Calculations on wurtzite GaN with La on 25% of the cation sites (stress-free, one quasi-random Ga36La12N48 cell) with LDA (remark: the same calculation in r2SCAN+rVV10 missed its lab check) yield an ε∞,⊥ of 7.10 and a high-frequency relative permittivity ε∞ along c of 7.14.
With HSE06, we obtain for Zn and Si co-doped wurtzite Al0.67Sc0.33N (2.08% and 2.08% of cation sites, respectively) (cell and ions relaxed to zero stress, single Al30Sc16SiZnN48 SQS cell) (remark: the same calculation in r2SCAN+rVV10 missed its lab check) an ε∞,⊥ of 4.76 and a high-frequency relative permittivity ε∞ along c of 5.00.
Calculations on yttrium-doped wurtzite Al0.75Sc0.25N (16.7% of cation sites) (film orientation (0001), +2% biaxial strain, Al28Sc12Y8N48 simulation cell, one quasi-random structure) with r²SCAN (remark: the same calculation in r2SCAN+rVV10 missed its lab check) yield an ε∞,⊥ of 5.25 and a high-frequency relative permittivity ε∞ along c of 5.46.
With r²SCAN, we obtain for antimony-doped wurtzite GaN (25% of cation sites) (cell and ions relaxed to zero stress, single Ga36Sb12N48 SQS cell) (remark: the same calculation in r2SCAN+rVV10 missed its lab check) an ε∞,⊥ of 7.98 and a high-frequency relative permittivity ε∞ along c of 8.42.